When Sr6MnN5 in P6_3/mcm, #193 (300 K) is calculated with r2SCAN, the phononic part of the thermal conductivity for heat flow along the crystallographic a axis is 2.5 W m-1 K-1, the lattice thermal conductivity κ_l in the b direction is 2.5 W m-1 K-1 and the lattice thermal conductivity along the c axis is 3.0 W m-1 K-1. When K in Im-3m, #229 is calculated with r2SCAN, the electron-phonon resistivity at 300 K is 3.4 μΩ cm. In experiments on K (Im-3m), the resistivity is 7.19 μΩ cm (293 K). We ran r²SCAN+U on BiMnGeO5 in C2/c (remark: has imaginary modes) and found that its most negative vibrational frequency of the lattice is -52 cm⁻¹, its phonon cut-off frequency ν_max is 813 cm⁻¹ and its highest Γ-point LO phonon wavenumber is 804 cm⁻¹. We ran HSE06 with spin–orbit coupling on electrons in CuZn2AlSe4 in I-42m and found that its Seebeck coefficient at 600 K and a carrier concentration of 1e+18 cm⁻³ is -341 μV K⁻¹, its Seebeck coefficient at 600 K and a carrier concentration of 1e+19 cm⁻³ is -160 μV K⁻¹ and its Seebeck coefficient at 600 K and a carrier concentration of 1e+20 cm⁻³ is -48 μV K⁻¹.